Relaxed structures from a DFT study of the etch step *Zr + *NH2 + HF(g) → *Zr-F + NH3(g) (HF turning NH2 into NH3; once the site has reacted with 2 HF) on bare ZrN(100)

They can include metastable forms and reference structures, such as a clean host or a free molecule. Learned potentials proposed many of the starting structures, and made any amorphous part.

A slab (F2H2N52Zr52), relaxed in r2SCAN+rVV10 with the first 52 atoms held:
108
Lattice="11.6696 0 0 0 11.6696 0 0 0 25" pbc="T T F"
N 0 0 6
Zr 2.244 0.449 6
N 4.488 0.898 6
Zr 6.732 1.347 6
N 8.977 1.795 6
Zr 11.221 2.244 6
N 1.795 2.693 6
Zr 4.04 3.142 6
N 6.284 3.591 6
Zr 8.528 4.04 6
N 10.772 4.488 6
Zr 1.347 4.937 6
N 3.591 5.386 6
Zr 5.835 5.835 6
N 8.079 6.284 6
Zr 10.323 6.732 6
N 0.898 7.181 6
Zr 3.142 7.63 6
N 5.386 8.079 6
Zr 7.63 8.528 6
N 9.874 8.977 6
Zr 0.449 9.425 6
N 2.693 9.874 6
Zr 4.937 10.323 6
N 7.181 10.772 6
Zr 9.425 11.221 6
Zr 0 0 8.289
N 2.244 0.449 8.289
Zr 4.488 0.898 8.289
N 6.732 1.347 8.289
Zr 8.977 1.795 8.289
N 11.221 2.244 8.289
Zr 1.795 2.693 8.289
N 4.04 3.142 8.289
Zr 6.284 3.591 8.289
N 8.528 4.04 8.289
Zr 10.772 4.488 8.289
N 1.347 4.937 8.289
Zr 3.591 5.386 8.289
N 5.835 5.835 8.289
Zr 8.079 6.284 8.289
N 10.323 6.732 8.289
Zr 0.898 7.181 8.289
N 3.142 7.63 8.289
Zr 5.386 8.079 8.289
N 7.63 8.528 8.289
Zr 9.874 8.977 8.289
N 0.449 9.425 8.289
Zr 2.693 9.874 8.289
N 4.937 10.323 8.289
Zr 7.181 10.772 8.289
N 9.425 11.221 8.289
N 11.664 0.001 10.632
Zr 2.226 0.413 10.57
N 4.481 0.901 10.604
Zr 6.745 1.352 10.569
N 8.993 1.78 10.612
Zr 11.229 2.221 10.57
N 1.798 2.696 10.615
Zr 4.05 3.148 10.564
N 6.286 3.595 10.598
Zr 8.525 4.04 10.574
N 10.778 4.489 10.617
Zr 1.345 4.972 10.557
N 3.585 5.399 10.604
Zr 5.832 5.835 10.569
N 8.087 6.291 10.611
Zr 10.339 6.761 10.571
N 0.889 7.173 10.636
Zr 3.101 7.647 10.578
N 5.379 8.088 10.624
Zr 7.654 8.53 10.561
N 9.863 8.967 10.639
Zr 0.437 9.411 10.611
N 2.697 9.866 10.633
Zr 4.915 10.33 10.572
N 7.184 10.767 10.611
Zr 9.456 11.193 10.579
N 2.307 0.55 12.824
Zr 4.501 0.919 12.757
Zr 8.976 1.782 12.772
Zr 1.815 2.714 12.757
Zr 6.294 3.592 12.77
Zr 10.746 4.474 12.765
Zr 3.615 5.402 12.761
Zr 8.073 6.253 12.766
Zr 5.377 8.078 12.772
Zr 7.179 10.796 12.764
Zr 0.028 0.038 12.893
N 6.734 1.355 12.917
N 11.229 2.22 12.896
N 4.052 3.152 12.899
N 8.523 4.027 12.918
N 1.345 4.928 12.87
N 5.838 5.83 12.915
N 10.306 6.703 12.853
N 3.151 7.648 12.88
N 7.614 8.52 12.867
Zr 2.72 9.915 12.893
N 4.918 10.324 12.9
N 9.43 11.223 12.881
Zr 0.914 7.054 13.024
Zr 9.745 8.945 13.025
N 1.118 10.427 14.451
H 0.627 9.687 14.949
F 0.904 7.383 14.953
F 10.056 9.048 14.953
H 1.527 11.042 15.157

A slab (F3H3N52Zr52), relaxed in r2SCAN+rVV10 with the first 52 atoms held:
110
Lattice="11.6696 0 0 0 11.6696 0 0 0 25" pbc="T T F"
N 0 0 6
Zr 2.244 0.449 6
N 4.488 0.898 6
Zr 6.732 1.347 6
N 8.977 1.795 6
Zr 11.221 2.244 6
N 1.795 2.693 6
Zr 4.04 3.142 6
N 6.284 3.591 6
Zr 8.528 4.04 6
N 10.772 4.488 6
Zr 1.347 4.937 6
N 3.591 5.386 6
Zr 5.835 5.835 6
N 8.079 6.284 6
Zr 10.323 6.732 6
N 0.898 7.181 6
Zr 3.142 7.63 6
N 5.386 8.079 6
Zr 7.63 8.528 6
N 9.874 8.977 6
Zr 0.449 9.425 6
N 2.693 9.874 6
Zr 4.937 10.323 6
N 7.181 10.772 6
Zr 9.425 11.221 6
Zr 0 0 8.289
N 2.244 0.449 8.289
Zr 4.488 0.898 8.289
N 6.732 1.347 8.289
Zr 8.977 1.795 8.289
N 11.221 2.244 8.289
Zr 1.795 2.693 8.289
N 4.04 3.142 8.289
Zr 6.284 3.591 8.289
N 8.528 4.04 8.289
Zr 10.772 4.488 8.289
N 1.347 4.937 8.289
Zr 3.591 5.386 8.289
N 5.835 5.835 8.289
Zr 8.079 6.284 8.289
N 10.323 6.732 8.289
Zr 0.898 7.181 8.289
N 3.142 7.63 8.289
Zr 5.386 8.079 8.289
N 7.63 8.528 8.289
Zr 9.874 8.977 8.289
N 0.449 9.425 8.289
Zr 2.693 9.874 8.289
N 4.937 10.323 8.289
Zr 7.181 10.772 8.289
N 9.425 11.221 8.289
N 11.665 0.004 10.622
Zr 2.226 0.41 10.573
N 4.48 0.896 10.609
Zr 6.744 1.352 10.568
N 8.991 1.783 10.608
Zr 11.228 2.226 10.565
N 1.801 2.69 10.608
Zr 4.051 3.142 10.564
N 6.287 3.594 10.597
Zr 8.525 4.042 10.572
N 10.778 4.492 10.613
Zr 1.348 4.96 10.558
N 3.588 5.402 10.605
Zr 5.836 5.835 10.571
N 8.086 6.293 10.607
Zr 10.334 6.761 10.574
N 0.891 7.172 10.648
Zr 3.104 7.654 10.564
N 5.378 8.086 10.628
Zr 7.653 8.532 10.56
N 9.863 8.97 10.637
Zr 0.446 9.421 10.619
Zr 4.899 10.326 10.58
N 7.177 10.767 10.615
Zr 9.455 11.196 10.576
N 2.692 9.869 10.669
N 2.313 0.539 12.825
Zr 4.504 0.92 12.76
Zr 8.968 1.789 12.769
Zr 1.816 2.715 12.752
Zr 6.296 3.594 12.769
Zr 10.751 4.479 12.766
Zr 3.617 5.39 12.754
Zr 8.081 6.259 12.766
N 3.162 7.621 12.798
Zr 5.373 8.077 12.774
Zr 7.179 10.794 12.766
Zr 0.003 0.065 12.882
N 6.732 1.356 12.919
N 11.224 2.232 12.892
N 4.054 3.149 12.899
N 8.524 4.031 12.918
N 1.349 4.931 12.884
N 5.839 5.83 12.916
N 10.325 6.71 12.877
Zr 0.922 7.052 12.943
N 7.616 8.524 12.87
N 4.922 10.321 12.889
N 9.424 11.228 12.883
Zr 9.752 8.951 13.007
Zr 2.712 9.915 13.001
N 0.989 10.535 14.461
F 10.147 8.998 14.933
F 1.282 7.544 14.954
H 0.463 9.818 14.955
H 2.365 8.331 15.172
F 3.143 8.987 15.183
H 1.458 11.098 15.171

A slab (F3H3N52Zr52), relaxed in r2SCAN+rVV10 with the first 52 atoms held:
110
Lattice="11.6696 0 0 0 11.6696 0 0 0 25" pbc="T T F"
N 0 0 6
Zr 2.244 0.449 6
N 4.488 0.898 6
Zr 6.732 1.347 6
N 8.977 1.795 6
Zr 11.221 2.244 6
N 1.795 2.693 6
Zr 4.04 3.142 6
N 6.284 3.591 6
Zr 8.528 4.04 6
N 10.772 4.488 6
Zr 1.347 4.937 6
N 3.591 5.386 6
Zr 5.835 5.835 6
N 8.079 6.284 6
Zr 10.323 6.732 6
N 0.898 7.181 6
Zr 3.142 7.63 6
N 5.386 8.079 6
Zr 7.63 8.528 6
N 9.874 8.977 6
Zr 0.449 9.425 6
N 2.693 9.874 6
Zr 4.937 10.323 6
N 7.181 10.772 6
Zr 9.425 11.221 6
Zr 0 0 8.289
N 2.244 0.449 8.289
Zr 4.488 0.898 8.289
N 6.732 1.347 8.289
Zr 8.977 1.795 8.289
N 11.221 2.244 8.289
Zr 1.795 2.693 8.289
N 4.04 3.142 8.289
Zr 6.284 3.591 8.289
N 8.528 4.04 8.289
Zr 10.772 4.488 8.289
N 1.347 4.937 8.289
Zr 3.591 5.386 8.289
N 5.835 5.835 8.289
Zr 8.079 6.284 8.289
N 10.323 6.732 8.289
Zr 0.898 7.181 8.289
N 3.142 7.63 8.289
Zr 5.386 8.079 8.289
N 7.63 8.528 8.289
Zr 9.874 8.977 8.289
N 0.449 9.425 8.289
Zr 2.693 9.874 8.289
N 4.937 10.323 8.289
Zr 7.181 10.772 8.289
N 9.425 11.221 8.289
Zr 2.221 0.413 10.571
N 4.479 0.903 10.601
Zr 6.744 1.354 10.569
N 8.992 1.78 10.617
Zr 11.233 2.209 10.579
N 1.797 2.695 10.62
Zr 4.048 3.147 10.566
N 6.287 3.594 10.597
Zr 8.527 4.042 10.574
N 10.781 4.483 10.617
Zr 1.342 4.97 10.557
N 3.585 5.399 10.603
Zr 5.834 5.833 10.569
N 8.087 6.29 10.605
Zr 10.339 6.757 10.574
N 0.89 7.173 10.637
Zr 3.105 7.646 10.576
N 5.376 8.086 10.615
Zr 7.645 8.526 10.56
Zr 0.443 9.422 10.617
N 2.698 9.868 10.623
Zr 4.915 10.333 10.564
N 7.189 10.769 10.61
Zr 9.463 11.199 10.564
N 11.667 -0.001 10.67
N 9.862 8.969 10.653
N 2.297 0.553 12.823
Zr 4.501 0.924 12.754
Zr 8.978 1.78 12.775
Zr 1.814 2.719 12.761
Zr 6.294 3.594 12.77
Zr 10.744 4.48 12.767
Zr 3.615 5.402 12.761
Zr 8.076 6.256 12.766
Zr 5.386 8.071 12.766
Zr 7.168 10.793 12.754
N 9.404 11.223 12.796
N 6.734 1.353 12.916
N 11.225 2.226 12.887
N 4.052 3.151 12.901
N 8.523 4.025 12.92
N 1.344 4.933 12.874
N 5.839 5.827 12.916
N 10.304 6.724 12.876
N 3.153 7.646 12.882
N 7.621 8.524 12.878
Zr 9.74 8.95 12.947
Zr 2.756 9.903 12.884
N 4.927 10.324 12.895
Zr 0.034 0.035 12.998
Zr 0.915 7.061 13.009
N 1.266 10.359 14.46
F 0.82 7.448 14.936
F 10.062 9.466 14.955
H 0.807 9.6 14.957
F 10.669 0.078 15.184
H 10.369 10.779 15.177
H 1.606 11.012 15.166

A slab (F3N51Zr52), relaxed in r2SCAN+rVV10 with the first 52 atoms held:
106
Lattice="11.6696 0 0 0 11.6696 0 0 0 25" pbc="T T F"
N 0 0 6
Zr 2.244 0.449 6
N 4.488 0.898 6
Zr 6.732 1.346 6
N 8.977 1.795 6
Zr 11.221 2.244 6
N 1.795 2.693 6
Zr 4.04 3.142 6
N 6.284 3.591 6
Zr 8.528 4.04 6
N 10.772 4.488 6
Zr 1.346 4.937 6
N 3.591 5.386 6
Zr 5.835 5.835 6
N 8.079 6.284 6
Zr 10.323 6.732 6
N 0.898 7.181 6
Zr 3.142 7.63 6
N 5.386 8.079 6
Zr 7.63 8.528 6
N 9.874 8.977 6
Zr 0.449 9.425 6
N 2.693 9.874 6
Zr 4.937 10.323 6
N 7.181 10.772 6
Zr 9.425 11.221 6
Zr 0 0 8.289
N 2.244 0.449 8.289
Zr 4.488 0.898 8.289
N 6.732 1.346 8.289
Zr 8.977 1.795 8.289
N 11.221 2.244 8.289
Zr 1.795 2.693 8.289
N 4.04 3.142 8.289
Zr 6.284 3.591 8.289
N 8.528 4.04 8.289
Zr 10.772 4.488 8.289
N 1.346 4.937 8.289
Zr 3.591 5.386 8.289
N 5.835 5.835 8.289
Zr 8.079 6.284 8.289
N 10.323 6.732 8.289
Zr 0.898 7.181 8.289
N 3.142 7.63 8.289
Zr 5.386 8.079 8.289
N 7.63 8.528 8.289
Zr 9.874 8.977 8.289
N 0.449 9.425 8.289
Zr 2.693 9.874 8.289
N 4.937 10.323 8.289
Zr 7.181 10.772 8.289
N 9.425 11.221 8.289
Zr 2.241 0.412 10.571
N 4.485 0.889 10.604
Zr 6.735 1.351 10.57
N 8.976 1.788 10.602
Zr 11.216 2.235 10.579
N 1.791 2.696 10.614
Zr 4.043 3.138 10.568
N 6.284 3.592 10.6
Zr 8.523 4.043 10.568
N 10.775 4.503 10.606
Zr 1.345 4.974 10.56
N 3.583 5.396 10.611
Zr 5.83 5.832 10.572
N 8.091 6.289 10.615
Zr 10.346 6.77 10.575
Zr 3.104 7.649 10.572
N 5.385 8.085 10.625
Zr 7.665 8.529 10.56
N 9.871 8.976 10.643
Zr 0.455 9.396 10.61
N 2.696 9.869 10.645
Zr 4.905 10.318 10.562
N 7.176 10.764 10.614
Zr 9.447 11.197 10.573
N 0.005 11.663 10.608
N 0.897 7.175 10.651
Zr 11.644 0.129 12.777
Zr 4.477 0.92 12.764
Zr 8.966 1.794 12.767
Zr 1.803 2.699 12.765
Zr 6.286 3.588 12.771
Zr 10.748 4.46 12.763
Zr 3.622 5.382 12.765
Zr 8.076 6.261 12.768
Zr 5.401 8.058 12.767
Zr 7.176 10.798 12.763
N 2.238 0.462 12.867
N 6.725 1.354 12.911
N 11.217 2.254 12.933
N 4.046 3.145 12.913
N 8.514 4.036 12.904
N 1.354 4.926 12.856
N 5.842 5.824 12.917
N 10.316 6.715 12.852
N 3.162 7.619 12.851
N 7.627 8.526 12.872
N 4.942 10.326 12.869
N 9.418 11.23 12.872
Zr 9.759 8.958 13.043
Zr 2.808 9.892 13.042
Zr 0.92 7.04 13.069
F 0.909 7.152 14.995
F 10.021 9.07 14.963
F 2.52 9.917 14.961

A slab (F3N51Zr52), relaxed in r2SCAN+rVV10 with the first 52 atoms held:
106
Lattice="11.6696 0 0 0 11.6696 0 0 0 25" pbc="T T F"
N 0 0 6
Zr 2.244 0.449 6
N 4.488 0.898 6
Zr 6.732 1.347 6
N 8.977 1.795 6
Zr 11.221 2.244 6
N 1.795 2.693 6
Zr 4.04 3.142 6
N 6.284 3.591 6
Zr 8.528 4.04 6
N 10.772 4.488 6
Zr 1.347 4.937 6
N 3.591 5.386 6
Zr 5.835 5.835 6
N 8.079 6.284 6
Zr 10.323 6.732 6
N 0.898 7.181 6
Zr 3.142 7.63 6
N 5.386 8.079 6
Zr 7.63 8.528 6
N 9.874 8.977 6
Zr 0.449 9.425 6
N 2.693 9.874 6
Zr 4.937 10.323 6
N 7.181 10.772 6
Zr 9.425 11.221 6
Zr 0 0 8.289
N 2.244 0.449 8.289
Zr 4.488 0.898 8.289
N 6.732 1.347 8.289
Zr 8.977 1.795 8.289
N 11.221 2.244 8.289
Zr 1.795 2.693 8.289
N 4.04 3.142 8.289
Zr 6.284 3.591 8.289
N 8.528 4.04 8.289
Zr 10.772 4.488 8.289
N 1.347 4.937 8.289
Zr 3.591 5.386 8.289
N 5.835 5.835 8.289
Zr 8.079 6.284 8.289
N 10.323 6.732 8.289
Zr 0.898 7.181 8.289
N 3.142 7.63 8.289
Zr 5.386 8.079 8.289
N 7.63 8.528 8.289
Zr 9.874 8.977 8.289
N 0.449 9.425 8.289
Zr 2.693 9.874 8.289
N 4.937 10.323 8.289
Zr 7.181 10.772 8.289
N 9.425 11.221 8.289
N 0.007 0.009 10.64
Zr 2.23 0.407 10.578
N 4.474 0.89 10.602
Zr 6.725 1.357 10.566
N 8.973 1.79 10.604
Zr 11.214 2.224 10.573
N 1.787 2.685 10.627
Zr 4.04 3.138 10.572
N 6.281 3.593 10.598
Zr 8.523 4.053 10.568
N 10.777 4.492 10.612
Zr 1.345 4.962 10.561
N 3.584 5.395 10.612
Zr 5.835 5.831 10.575
N 8.096 6.299 10.614
Zr 10.354 6.761 10.579
N 0.909 7.169 10.637
Zr 3.112 7.646 10.572
N 5.384 8.085 10.618
Zr 7.654 8.535 10.571
N 9.87 8.97 10.639
Zr 0.467 9.412 10.611
N 2.702 9.865 10.636
Zr 4.901 10.32 10.558
N 7.177 10.774 10.614
Zr 9.457 11.205 10.564
Zr 4.472 0.921 12.761
Zr 8.953 1.805 12.756
Zr 1.797 2.68 12.773
Zr 6.281 3.601 12.771
Zr 10.75 4.486 12.764
Zr 3.623 5.378 12.767
Zr 8.098 6.287 12.773
Zr 5.404 8.052 12.767
Zr 7.162 10.793 12.756
N 9.325 11.284 12.813
Zr 11.627 0.017 12.877
N 2.219 0.452 12.879
N 6.722 1.358 12.9
N 11.22 2.212 12.893
N 4.044 3.144 12.918
N 8.52 4.04 12.914
N 1.356 4.918 12.862
N 5.851 5.831 12.919
N 10.324 6.741 12.881
N 3.172 7.614 12.855
N 7.667 8.54 12.89
Zr 9.848 9.013 12.876
N 4.948 10.318 12.864
Zr 0.932 7.049 13.044
Zr 2.821 9.887 13.046
F 11.139 10.084 14.281
F 0.83 7.269 14.97
F 2.582 9.918 14.972

A slab (F3N51Zr52), relaxed in r2SCAN+rVV10 with the first 52 atoms held:
106
Lattice="11.6696 0 0 0 11.6696 0 0 0 25" pbc="T T F"
N 0 0 6
Zr 2.244 0.449 6
N 4.488 0.898 6
Zr 6.732 1.347 6
N 8.977 1.795 6
Zr 11.221 2.244 6
N 1.795 2.693 6
Zr 4.04 3.142 6
N 6.284 3.591 6
Zr 8.528 4.04 6
N 10.772 4.488 6
Zr 1.347 4.937 6
N 3.591 5.386 6
Zr 5.835 5.835 6
N 8.079 6.284 6
Zr 10.323 6.732 6
N 0.898 7.181 6
Zr 3.142 7.63 6
N 5.386 8.079 6
Zr 7.63 8.528 6
N 9.874 8.977 6
Zr 0.449 9.425 6
N 2.693 9.874 6
Zr 4.937 10.323 6
N 7.181 10.772 6
Zr 9.425 11.221 6
Zr 0 0 8.289
N 2.244 0.449 8.289
Zr 4.488 0.898 8.289
N 6.732 1.347 8.289
Zr 8.977 1.795 8.289
N 11.221 2.244 8.289
Zr 1.795 2.693 8.289
N 4.04 3.142 8.289
Zr 6.284 3.591 8.289
N 8.528 4.04 8.289
Zr 10.772 4.488 8.289
N 1.347 4.937 8.289
Zr 3.591 5.386 8.289
N 5.835 5.835 8.289
Zr 8.079 6.284 8.289
N 10.323 6.732 8.289
Zr 0.898 7.181 8.289
N 3.142 7.63 8.289
Zr 5.386 8.079 8.289
N 7.63 8.528 8.289
Zr 9.874 8.977 8.289
N 0.449 9.425 8.289
Zr 2.693 9.874 8.289
N 4.937 10.323 8.289
Zr 7.181 10.772 8.289
N 9.425 11.221 8.289
N 0 0.003 10.643
Zr 2.22 0.426 10.573
N 4.48 0.898 10.601
Zr 6.736 1.351 10.569
N 8.982 1.783 10.614
Zr 11.221 2.209 10.56
N 1.787 2.698 10.616
Zr 4.044 3.14 10.568
N 6.284 3.591 10.599
Zr 8.524 4.044 10.573
N 10.778 4.489 10.625
Zr 1.341 4.97 10.562
N 3.582 5.39 10.606
Zr 5.831 5.831 10.568
N 8.089 6.292 10.609
Zr 10.342 6.77 10.572
N 0.892 7.178 10.644
Zr 3.105 7.634 10.571
N 5.389 8.083 10.613
Zr 7.667 8.53 10.56
Zr 0.419 9.42 10.611
N 2.686 9.869 10.607
Zr 4.927 10.328 10.58
N 7.196 10.769 10.606
Zr 9.463 11.198 10.575
N 9.868 8.977 10.651
Zr 4.488 0.906 12.766
Zr 8.954 1.799 12.767
Zr 1.821 2.699 12.764
Zr 6.283 3.587 12.771
Zr 10.75 4.473 12.767
Zr 3.613 5.398 12.765
Zr 8.075 6.251 12.764
Zr 5.392 8.072 12.764
Zr 2.822 9.899 12.776
Zr 7.153 10.796 12.763
N 2.253 0.457 12.871
N 6.729 1.36 12.906
N 11.22 2.248 12.87
N 4.047 3.149 12.909
N 8.517 4.032 12.919
N 1.35 4.932 12.868
N 5.837 5.828 12.912
N 10.313 6.714 12.851
N 3.155 7.635 12.867
N 7.62 8.521 12.856
N 4.948 10.327 12.934
N 9.408 11.227 12.851
Zr 11.651 0.115 13.044
Zr 0.914 7.066 13.043
Zr 9.734 8.954 13.068
F 0.943 7.34 14.964
F 9.858 8.967 14.994
F 0.092 11.536 14.966
